First-principles data

rhombohedral cesium lanthanum sulfide (CsLaS₂) (R3̄m, #166), P_S center, 1 out of 14 / LDA / net spin moment of the cell: 1 μB / largest spin moment on one atom: 0.725 μB
chalcopyrite AlCuS₂ (I4̄2d, #122), Sn_Cu center, 1 out of 10 / r²SCAN+D3(BJ)-ATM / net spin moment of the cell: 0.927 μB / largest spin moment on one atom: 0.196 μB
orthorhombic palladium copper gallium oxide (PdCuGaO₄) (Imma, #74), Ga_Cu (q = 0) center, 28-atom supercell / r²SCAN+D3(BJ)-ATM / net spin moment of the cell: 1.955 μB / largest spin moment on one atom: 0.547 μB
Pb7SSe4Te2 (I4mm), neutral Se vacancy (site 4 of 4), 28-atom cell / r²SCAN+rVV10 / net spin moment of the cell: 0.000 μB / largest spin moment on one atom: 0.000 μB
BaAl4S7 (Pmn21), As substituting for S (site 3 of 4), 1 in 14 / HLE17 / net spin moment of the cell: 1 μB / largest spin moment on one atom: 0.418 μB
MnCu2Al Heusler alloy (Fm-3m), Si substituting for Al, 25% Si / LDA (VWN) / net spin moment of the cell: 13.75 μB / largest spin moment on one atom: 3.286 μB
InNbO3, neutral In vacancy in a sheet, 30-atom cell / r²SCAN+rVV10 / net spin moment of the cell: 1 μB
GaAl5As2Sb4 (P3m1), Zn substituting for Ga, 1 in 4 / PBEsol (remark: doubtful: the moment doesn't fit the electron count, so bands are partly filled on this k-mesh) / net spin moment of the cell: 0.516 μB / largest spin moment on one atom: 0.039 μB
trigonal barium cobalt oxide (Ba₅Co₅O₁₄) (P3̄m1, #164), C_O center (site 1 of 3), 1 out of 14 / r²SCAN+rVV10 / net spin moment of the cell: 11 μB / largest spin moment on one atom: 2.909 μB
monoclinic H₂NiSeO₅ (C2/c, #15), V_O (q = 0) center (next to 2 H), 36-atom supercell / PBEsol / net spin moment of the cell: 8.001 μB / largest spin moment on one atom: 1.573 μB / median energy of the optical transitions: 6.220 eV
Ge2VF8 (C2/m), neutral F vacancy (next to 1 Ge and 1 V), 33-atom cell / HSE06+D3(BJ) / net spin moment of the cell: 4 μB / largest spin moment on one atom: 1.301 μB
tetragonal manganese aluminum silicide (MnAlSi) (I4mm, #107), Bi_Si center, 1 out of 16 / PBEsol / net spin moment of the cell: 0.963 μB / largest spin moment on one atom: 0.136 μB
trigonal Hf₅SSe₉ (P3m1, #156), Cuᵢ (q = 0) center, 60-atom supercell / rVV10 (remark: doubtful) / net spin moment of the cell: 0.240 μB / largest spin moment on one atom: 0.031 μB
Mg2SiO4 (Fd-3m), Pt substituting for Si, 1 in 8 / PBEsol / net spin moment of the cell: 2 μB / largest spin moment on one atom: 0.872 μB
trigonal VSr₃Si₂O₈ (P3̄m1, #164), P_Si center, 1 out of 6 / r²SCAN+D3(BJ)-ATM (remark: doubtful) / net spin moment of the cell: 9.926 μB
monoclinic magnesium niobium oxide (Mg₃Nb₂O₈) (C2/m, #12), F_O center (next to 1 Nb), 1 out of 16 / PBEsol / net spin moment of the cell: 1 μB
wolframite-type TaGaO₄, Ca_Ga center, 1 out of 4 / PBEsol / net spin moment of the cell: 1 μB / largest spin moment on one atom: 0.124 μB
Cu3PS4 (Pmn21), Cr substituting for Cu (site 1 of 2), 16.7% Cr / r2SCAN / net spin moment of the cell: 5 μB / largest spin moment on one atom: 3.827 μB
UO₂F₂, Se_F center in a sheet, 1 out of 14 / PBEsol / net spin moment of the cell: 1 μB / largest spin moment on one atom: 0.571 μB
rhombohedral magnesium lanthanum cobalt oxide (MgLa₂CoO₆) (R3̄, #148), Ir_Co center, 1 out of 4 / r²SCAN+rVV10 / net spin moment of the cell: 4 μB / largest spin moment on one atom: 1.018 μB
KBiSTe (R3m), neutral Bi-on-S antisite, 28-atom cell / LDA / net spin moment of the cell: 0.921 μB / largest spin moment on one atom: 0.262 μB
γ-InSe (R3m, #160), W_In center (site 2 of 2), 1 out of 14 / HSE03 (remark: doubtful) / net spin moment of the cell: 1 μB / largest spin moment on one atom: 0.811 μB
orthorhombic gadolinium aluminum oxide (GdAlO₃) (Imma, #74), N_O center (5-fold site), 1 out of 24 / r2SCAN / net spin moment of the cell: 57 μB / largest spin moment on one atom: 6.809 μB
monoclinic Al₃P₂As (P2₁, #4), Si_P center (site 2 of 2), 1 out of 16 / r²SCAN+D3(BJ)-ATM (remark: doubtful) / net spin moment of the cell: 0.250 μB / largest spin moment on one atom: 0.059 μB